The C–Si complex (C$_{\mathrm{Al}}$–Si$_{\mathrm{Al}}$) in alpha-aluminum(III) oxide (R$\bar{3}$c, no. 167) was studied in HSE (remark: C_Al–Si_Al(-3) has rearranged away from the named sites; the host may rearrange around C_Al–Si_Al(-3)), where its total magnetisation (charge state -3) equals 1 μ_B.